Simulation summary

With r2SCAN, we obtain for an O atom (neighbours Ga at 1.87 Å (which has 4 O), Ga at 2.05 Å (3 O), In at 2.23 Å (6 O), In at 2.23 Å (6 O); 3.35 Å from the defect) at an O vacancy holding one H (charge -1; as H on metal; the missing O was bonded to 2 Ga and 1 Zn; nearest metals Ga at 1.6 Å, Zn at 1.7 Å, Ga at 1.9 Å, Ga at 2.9 Å and Zn at 3.4 Å) in amorphous indium gallium zinc oxide with an atomic ratio of In:Ga:Zn = 1:3:2 (remark: not checked against measurements; a learned potential made the glass; it may ionize in a larger cell; metals trap two of the electrons, and in HSE06 such forms are almost never as stable as charge +1; without the cell's charged background, about 0.2 eV higher per unit of positive charge; with the core hole its sign may differ) an initial-state ΔBE(O 1s) vs. the O mean in the defect-free film of -0.12 eV and a ΔE_B(O 1s, initial state) with respect to the same site in the defect-free cell of -0.51 eV.
Calculations on an O atom (bonded to 2 In and 1 Ga; 3.09 Å from the defect) at an O vacancy holding one H (charge -1; as H on metal; the missing O was bonded to 3 In and 1 Ga; nearest metals In at 1.8 Å, Ga at 1.9 Å, In at 2.4 Å, In at 2.8 Å and In at 3.4 Å) in amorphous indium gallium zinc oxide with an atomic ratio of In:Ga:Zn = 10:1:1 with r2SCAN (remark: not checked against measurements; a learned potential made the glass; it may ionize in a larger cell; metals trap two of the electrons, and in HSE06 such forms are almost never as stable as charge +1; without the cell's charged background, about 0.2 eV higher per unit of positive charge; with the core hole its sign may differ) yield an initial-state ΔBE(O 1s) vs. the O mean in the defect-free film of -0.21 eV and a ΔE_B(O 1s, initial state) with respect to the same site in the defect-free cell of -0.24 eV.